Calculated properties

Formula  Symmetry  System  Method  Remark  Result
Ag₂CdSnTe₄  I4̄2m, tetragonal  point defect Se_{Te}, 1 out of 16  GGA-PBEsol  -  calculated highest occupied to lowest unoccupied eigenvalue gap 0.025 eV
CaMgRh₂Ge₂  C2/m, monoclinic  -  LDA  -  DOS near EF (about ±0.4 eV) 0.470 states/eV per atom
VSn₂Se₆  R3̄, rhombohedral  atomically thin sheet, number of layers: 2  HSE12s  not the ground state; doubtful  calculated electronic band gap 0.0 eV
RuNi(112̄0)  P3m1, trigonal  t_film = 6.6 Å  r²SCAN  -  DOS near EF (about ±0.2 eV) 1.659 states/eV per atom
Ba4AsP  P4/mmm  -  GGA-PBEsol  -  DOS near EF (about ±0.2 eV) 0.808 states/eV per atom; G_Hill 10.34 GPa; modulus of elasticity (Hill average) 27.88 GPa; C11 44.49 GPa; C12 30.40 GPa; C13 17.56 GPa
Lu2ScAlO6  C2/m  Ti substituting for Sc, 1 in 4  HSE  -  length of lattice vector a 9.244 Å; cell length b 5.355 Å; lattice parameter c 5.314 Å; avg. dopant–NN distance (6 neighbors) 2.035 Å; relative change in volume per atom -0.626 %
VAlF₅(001)  Immm, orthorhombic  t_film = 7.6 Å  HSEsol  -  net spin moment 0.4 Bohr magnetons per atom
Ba₂CrO₃F  P4/nmm, tetragonal  -  r²SCAN  -  direction-averaged hole mass mh (harmonic mean) 3.144 m₀; maximum atom-resolved spin moment 2.455 Bohr magnetons